Simulation summary

We ran HSE on a neutral Rh vacancy defect (VRh) in Nb3Rh (Fm-3m, no. 225) (32-atom cell, Nb-rich) (remark: doubtful: it includes the strain energy of another functional's geometry) and found that its E_form is 2.91 eV.

We ran r2SCAN+SOC on a neutral Ta vacancy defect (VTa) in ZrTaIr6 (P4/mmm, no. 123) (32-atom cell, from the pure elements) (remark: doubtful: it includes the strain energy of another functional's geometry) and found that its E_form is 5.86 eV.

We ran GGA-PBEsol on MoWCl6Br2 (Imm2, no. 44) (remark: doubtful: it includes the strain energy of another functional's geometry) and found that its mixing enthalpy with respect to Immm WCl3Br and Immm MoCl3Br is -6.392 meV/atom.

We ran SevenNet-0 (machine-learned potential) on the (110) surface of CaSc4Ni5 (P4/mmm) (4.5 Å film) and found that its surface energy is 0.86 J/m².